compound	space group	case	method	remark	smallest-magnitude principal ¹⁹⁵Pt HFCC [MHz]	middle-magnitude principal ¹⁹⁵Pt HFCC [MHz]	¹⁹⁵Pt hyperfine A-tensor eigenvalue of greatest magnitude [MHz]	core-polarization part of the isotropic ¹⁹⁵Pt hyperfine coupling [MHz]
silicon (Si)	-	Pt_{Si}-O_{i} associate, charge +1, spin 1/2, about Cs symmetry, nucleus: Pt with 4 Si at 2.33 to 2.37 Å, part of the defect and with the most spin	HSE	transition-metal guests' couplings missed their lab check; probably depends on the cell's size; much of the isotropic part may be the PAW potential's error; the orbital term is left out, and may be large	48.9	-521	-600	-56.6
α-quartz silica	P3221	Pt_{i}, charge +1, spin 1/2, about C2 symmetry, nucleus: Pt with 2 O at 2.05 Å, part of the defect and with the most spin	HSE	transition-metal guests' couplings missed their lab check; much of the isotropic part may be the PAW potential's error; the orbital term is left out, and may be large	6937	7276	8049	-1185
β-silicon nitride	-	Pt_{i}, charge +1, spin 1/2, about Ci symmetry, nucleus: Pt with 6 N at 2.40 to 2.67 Å, part of the defect and with the most spin	HSE	transition-metal guests' couplings missed their lab check; much of the isotropic part may be the PAW potential's error; the orbital term is left out, and may be large	-2095	-2120	-2931	-1440